First-principles data

formula  system  method  remark  result
reaction Mo(CH2CHCH2)Cp(CO)2* → MoCp(CO)2* + CH2CHCH2* on Mo(110)  -  optB88-vdW//rev-vdW-DF2  the same calculation in rev-vdW-DF2 missed its lab check; it probably has a faster way to split; only an estimate, as no saddle converged  ETS − EIS, with the adsorbed reactant as initial state 0.10 eV; apparent activation energy relative to the gas-phase reactant -4.75 eV
reaction cyclo[CH2CH2CH2CH2CH2CH2]* → cyclo[CH2CH2CH2CH2CH2CH]* + H* on Al-terminated γ-TiAl(110)  -  rev-vdW-DF2  this method missed its lab check  ETS − EIS, with the adsorbed reactant as initial state 1.48 eV; apparent activation energy relative to the gas-phase reactant 1.09 eV
surface reaction CCHCHC(C)CCHO_ads → CCHCHC(C)C_ads + HCO_ads over Ru(0001)  -  r²SCAN+rVV10//rev-vdW-DF2  the same calculation in rev-vdW-DF2 missed its lab check  ETS − EIS, with the adsorbed reactant as initial state 0.79 eV
Co(PF3)3(a) → Co(PF3)2(a) + PF3(a), CoAl(110), Al/Co termination  -  optB88-vdW//rev-vdW-DF2  the same calculation in rev-vdW-DF2 missed its lab check; the program warned about an electronic state; the barrier may be far too high, as the path may not begin at the reactant's lowest pose; only an estimate, as no saddle converged  ETS − EIS, with the adsorbed reactant as initial state 0.38 eV
HCl_ads → Cl_ads + H_ads on NbSi2(10-12), Si-terminated  -  r²SCAN+rVV10//rev-vdW-DF2  the same calculation in rev-vdW-DF2 missed its lab check; the saddle has no imaginary mode on a rigid slab; the saddle is mainly another motion than the bond's breaking  ETS − EIS, with the adsorbed reactant as initial state 0.02 eV; apparent activation energy relative to the gas-phase reactant -0.21 eV
the reaction CH3CCH* → CH2CCH* + H* on N-terminated ε-TaN(10-11)  -  RPBE//rev-vdW-DF2  -  ETS − EIS, with the adsorbed reactant as initial state 0.50 eV; apparent activation energy relative to the gas-phase reactant -1.96 eV
bond cleavage in Mo(NH3)F* yielding Mo(NH2)F* and H* on the Mo/N-terminated (001) facet of β-phase Mo2N  -  r²SCAN+rVV10//rev-vdW-DF2  the same calculation in rev-vdW-DF2 missed its lab check  ETS − EIS, with the adsorbed reactant as initial state 0.71 eV
scission of surface-bound CCCCC into surface-bound CCCC and a carbon adatom on the Si termination of CoSi2(111)  -  RPBE//rev-vdW-DF2  the surface itself rearranges; the barrier may be far too high, as the path may not begin at the reactant's lowest pose  ETS − EIS, with the adsorbed reactant as initial state 1.66 eV
SiClF(ads) → SiCl(ads) + F(ads) on Si-terminated C54-phase TiSi2(111)  -  r²SCAN+rVV10//rev-vdW-DF2  the same calculation in rev-vdW-DF2 missed its lab check  ETS − EIS, with the adsorbed reactant as initial state 0.97 eV
the reaction Cu(CH3)* → Cu* + CH3* on Cu(111)  -  optB88-vdW//rev-vdW-DF2  the same calculation in rev-vdW-DF2 missed its lab check  ETS − EIS, with the adsorbed reactant as initial state 0.51 eV
elementary step SiH2F* + * → SiHF* + H* on Ir(211)  -  rev-vdW-DF2  this method missed its lab check; a pose with a barely broken bond is lower; the saddle is mainly another motion than the bond's breaking  ETS − EIS, with the adsorbed reactant as initial state 0.12 eV
ligand dissociation step CpAl(CH3CH(CH2)CH3) → Al(CH3CH(CH2)CH3) + Cp on RhAl(110) (Al/Rh-terminated, all species adsorbed)  -  optB88-vdW//rev-vdW-DF2  the same calculation in rev-vdW-DF2 missed its lab check  ETS − EIS, with the adsorbed reactant as initial state 0.20 eV
the reaction SiHCl2* → SiCl2* + H* on Si-terminated Mo3Si(110)  -  optB88-vdW//rev-vdW-DF2  the same calculation in rev-vdW-DF2 missed its lab check  ETS − EIS, with the adsorbed reactant as initial state 0.45 eV
reaction Ti(N(CH3)2)2* → Ti(N(CH3)2)* + N(CH3)2* on Si-terminated TiSi(210) (axes b < c < a)  -  optB88-vdW//rev-vdW-DF2  the same calculation in rev-vdW-DF2 missed its lab check; the saddle has no imaginary mode on a rigid slab  ETS − EIS, with the adsorbed reactant as initial state 1.01 eV
surface reaction cyclo[CH2CH2CH2CH2CH2CH2CHCH](ads) → cyclo[CH2CH2CH2CHCH2CH2CHCH](ads) + H(ads) on IrAl(110) with mixed Al/Ir termination  -  optB88-vdW//rev-vdW-DF2  the same calculation in rev-vdW-DF2 missed its lab check  ETS − EIS, with the adsorbed reactant as initial state 1.35 eV; apparent activation energy relative to the gas-phase reactant -0.21 eV
the reaction CH2CC* → CHCC* + H* on Ni(111)  -  optB88-vdW//rev-vdW-DF2  the same calculation in rev-vdW-DF2 missed its lab check  ETS − EIS, with the adsorbed reactant as initial state 1.01 eV
the reaction Al(dmap)(CH3)2* → Al(CH3)2* + dmap* on Al/Ni-terminated NiAl(110)  dmap: 1-dimethylamino-2-propoxide  RPBE//rev-vdW-DF2  DFT didn't follow the whole path; the reactant is unbound in this method, so this means little  ETS − EIS, with the adsorbed reactant as initial state 1.08 eV
BO* → B* + O* on Rh(211)  -  rev-vdW-DF2  this method missed its lab check  ETS − EIS, with the adsorbed reactant as initial state 1.77 eV
CHCHCHCHCCCHCH* → CHCHCCCHCH* + C2H2* step on the Si-terminated IrSi(011) surface, indexed with b < a < c  -  r²SCAN+rVV10//rev-vdW-DF2  the same calculation in rev-vdW-DF2 missed its lab check  ETS − EIS, with the adsorbed reactant as initial state 1.36 eV
the reaction BN* → B* + N* on Al-terminated Al3Ti(110)  -  RPBE//rev-vdW-DF2  -  ETS − EIS, with the adsorbed reactant as initial state 1.33 eV
CH3OH* dissociation to CH2OH* + H* on Ni-terminated δ-Ni2Si(100) (cell axes ordered b < a < c)  -  r²SCAN+rVV10//rev-vdW-DF2  the same calculation in rev-vdW-DF2 missed its lab check  ETS − EIS, with the adsorbed reactant as initial state 0.93 eV; apparent activation energy relative to the gas-phase reactant -0.07 eV
reaction Cu(acac)2* → Cu(CH3C(O)CHC(CH2)O)(acac)* + H* on Al-terminated θ-CuAl2(001) precovered with 3.8 CH3 per nm²  1.83 nm² cell, acac: acetylacetonate  RPBE//rev-vdW-DF2  the surface itself rearranges; it may split as it lands; the search may have missed a lower arrangement of the layer  ETS − EIS, with the adsorbed reactant as initial state 1.16 eV
the reaction SiH3CH3* → CH3* + SiH3* on Ni/Si-terminated NiSi(111)  -  optB88-vdW//rev-vdW-DF2  the same calculation in rev-vdW-DF2 missed its lab check  ETS − EIS, with the adsorbed reactant as initial state 1.41 eV; apparent activation energy relative to the gas-phase reactant 0.99 eV
cleavage of chlorine from surface-bound SiH3Cl, with SiH3 and Cl both staying adsorbed, on tetragonal MoSi2(112) terminated by silicon  -  r²SCAN+rVV10//rev-vdW-DF2  the same calculation in rev-vdW-DF2 missed its lab check  ETS − EIS, with the adsorbed reactant as initial state 0.41 eV; apparent activation energy relative to the gas-phase reactant 0.06 eV
the reaction SiH3F* → SiH2F* + H* on Ru/Si-terminated CsCl-type RuSi(110)  -  r²SCAN+rVV10//rev-vdW-DF2  the same calculation in rev-vdW-DF2 missed its lab check; it probably has a faster way to split  ETS − EIS, with the adsorbed reactant as initial state 0.47 eV; apparent activation energy relative to the gas-phase reactant -1.45 eV
Ti(NH3)I3(a) → TiI3(a) + NH3(a), TiN(100), N/Ti termination  -  RPBE//rev-vdW-DF2  the saddle has no imaginary mode on a rigid slab  ETS − EIS, with the adsorbed reactant as initial state 0.38 eV
reaction Al(EtCp)(CH3)2* → Al(EtCp)(CH3)* + CH3* on Al-terminated RuAl(100)  -  rev-vdW-DF2  this method missed its lab check  ETS − EIS, with the adsorbed reactant as initial state 0.95 eV; apparent activation energy relative to the gas-phase reactant -0.83 eV